Compound & Symmetry & Functional & Formation energy [eV/atom] \\
\hline
orthorhombic Sn2CoY & Immm & r²SCAN & -0.4 \\
orthorhombic AuSrBaGe2Si & Fmmm & r²SCAN & -0.7 \\
hexagonal Co12CaO19 & P63/mmc & r2SCAN+U & -1.3 \\
Fe3Sb(PO4)6 & R3 & r2SCAN+U & -2.0 \\
NbCoB2 & Pnma & r²SCAN & -0.6 \\
hexagonal SnSc4GeC2 & P-6m2 & r²SCAN & -0.8 \\
hexagonal SnFe3Ta2 & P63/mmc & r²SCAN & 0.0 \\
Mg2FeRuP2 & Ibam & r²SCAN & -0.5 \\
monoclinic Au4Cu5Mn & C2/m & r²SCAN & -0.1 \\
orthorhombic Cu3Ca4Ge & Pmm2 & r²SCAN & -0.3 \\
monoclinic HgCeK2S4 & P2/m & r2SCAN+rVV10 & -1.4 \\
Y12GaAl7 & I4/mcm & r²SCAN & -0.4 \\
monoclinic PaZnBr6 & C2/m & r2SCAN+rVV10 & -1.4 \\
Hf2ZrNi4P4 & Pm & r²SCAN & -1.0 \\
Na2PbMnCl6 & R3 & r2SCAN+U+rVV10 & -1.7 \\
orthorhombic AgScY2 & Imm2 & r²SCAN & -0.1 \\